[rev-vdW-DF2] O atom adsorbed on Mo(110) at an O precoverage of 8.0 nm⁻², A = 1.12 nm² (remark: this method missed its lab check on clean surfaces): formation energy (against H2O(g) and H2(g)) = -1.36 eV, change in adsorption energy from the clean surface (positive if weaker) = 0.47 eV
[RPBE//rev-vdW-DF2] CCCCC/NiAl(110) with mixed Al/Ni termination (remark: the same calculation in rev-vdW-DF2 missed its lab check): formation energy (against CH4(g) and H2(g)) = 11.15 eV
[r2SCAN+rVV10//rev-vdW-DF2] SiH2OH adsorbed on Ru/Si-terminated CsCl-type RuSi(110) (remark: the same calculation in rev-vdW-DF2 missed its lab check): formation energy (against H2O(g), SiH4(g) and H2(g)) = -2.32 eV
[HSE06] N on O's site in amorphous In2O3, at an O site originally bonded to In at 2.06 Å, In at 2.13 Å, In at 2.21 Å, In at 2.44 Å, Fermi level at the conduction band minimum, against ½N2 and ½O2 (remark: a learned potential made the glass; not checked against measurements, and a related check on crystals missed; a single hole may be bound too weakly; one site in one model): formation energy (charge 0) = 4.91 eV